{"formula": "Rb4ThMo4O16", "sg": "C2/c, #15", "case": "Th_Rb center, site 8f at 0.11 0.25 0.21, in the growth that favours it most", "xc": "r²SCAN with HSE06 band edges", "remark": "further charges may be stable", "defect formation energy at mid-gap [eV]": 0.01}
{"formula": "Hf3O3N2", "sg": "Cm, #8", "case": "V_Hf center, site 2a at 0.06 0 0.69", "xc": "r²SCAN with HSE06 band edges", "number of unpaired electrons (q = +4)": 0.00, "number of unpaired electrons (q = +2)": 0.00, "number of unpaired electrons (q = +1)": 1, "number of unpaired electrons (q = 0)": 0.00, "number of unpaired electrons (q = -3)": 1, "number of unpaired electrons (q = -4)": 0.00}